{"formula": "YZnIn", "sg": "C2/m", "xc": "r2SCAN meta-GGA", "shortest distance from In to another atom [Å]": 2.684}
{"formula": "BaSr3O8", "sg": "Pmm2", "case": "+3.38% [001]/[100] shear strain", "xc": "r2SCAN meta-GGA", "reflectance at 589 nm [%]": 7.199, "refractive index at 589 nm": 1.733, "extinction coefficient at 589 nm": 0.000, "refractive index at 193 nm": 1.976, "extinction coefficient at 193 nm": 0.148}
{"formula": "Cs3RbK2BiAs", "sg": "P3m1", "xc": "sX-LDA", "remark": "doubtful: the gap is so narrow that the bands may be crossed or inverted", "calculated band gap [eV]": 0.11}
{"formula": "CaRuIn", "sg": "Pnma", "xc": "r2SCAN meta-GGA", "remark": "doubtful: two programs disagree under PBEsol", "lattice constant c [Å]": 8.144}
{"formula": "Ba2IrPtS6", "sg": "Fm-3m", "xc": "MACE-MPA-0 (machine-learned potential)", "energy of formation [eV per atom]": -0.69}
{"formula": "orthorhombic bismuth selenide", "xc": "r2SCAN meta-GGA", "calculated band gap [eV]": 1.27, "measured": "Bi2Se3 (tetradymite, R-3m): band gap 0.27 eV (298 K)"}
{"formula": "RbAgC2N2", "sg": "R-3m", "xc": "DFT (PBEsol)", "extinction coefficient at 193 nm": 0.653}
{"formula": "TaCoAg2Al4", "sg": "P4/mmm", "xc": "DFT-LDA", "energy of formation [eV per atom]": -0.14}
{"formula": "Hg2Mg6S7Se", "sg": "P3m1", "xc": "HSE06 hybrid DFT", "remark": "doubtful: it includes the strain energy of another functional's geometry", "energy of formation [eV per atom]": -1.20}
{"formula": "RuTeCl", "sg": "P-1", "case": "P-1 configuration, 62% heteroatomic pairs", "xc": "rev-vdW-DF2", "remark": "doubtful: two programs disagree under rev-vdW-DF2", "energy relative to the C2/m order [meV/atom]": 24.72}
{"formula": "Ag2HgSiSe3Te", "sg": "Cm", "xc": "PET-MAD-S 1.6 (machine-learned potential)", "energy of formation [eV per atom]": -0.27}
{"formula": "chalcopyrite cadmium tin arsenide", "case": "under biaxial strain of -1.5% in the (110) plane", "xc": "HSE06 hybrid DFT", "calculated band gap [eV]": 0.35, "measured": "unstrained CdSnAs2 (chalcopyrite, I-42d): band gap 0.26 eV (0 K)"}